DFT results

compound & symmetry & case & expt. & theory & theoretical band gap [eV] \\
\hline
Na3N & Pm-3m & - & - & hybrid DFT (HSE06) & 0.00 \\
GaAgP2Se6 & P-31c, trigonal & (0001)-plane biaxial strain: -1% & unstrained GaAgP2Se6 (β, trigonal): band gap = 1.91 eV & HSE06+D3 & 1.53 \\